Simulation summary

Al replacing Si at the Σ5 (310) symmetric tilt boundary about [001] in fluorite-structured CoSi2, 1 solute atom per 0.89 nm²; DFT-PBEsol (remark: not checked against measurements); minimum segregation energy over all sites, relative to a substitutional site in bulk CoSi2 (negative if bound) -0.57 eV